PBEsol on rescaled r2SCAN geometries predicts that (101̄0) cleavage through a layer of substitutional Sn on Al sites in hexagonal aluminum nitride (space group P6₃mc, #186) (hexagonal wurtzite, tin sheet concentration 1.62 atoms per nm² or 1 for every 4 primitive 2D cells, uncharged cell, split between atomic planes spaced 1.79 Å, each surface exposing both Al and N) (remark: not checked against measurements; may depend on the slab's thickness) has a change in relaxed cleavage energy per tin atom (energy of segregation from the crystal to the cleaved surface, negative means embrittlement) of -3.03 eV, a relative change in relaxed work of separation with respect to the pure crystal of -16.6 % and a relaxed W_sep (total for the two surfaces) of 3.91 J/m2.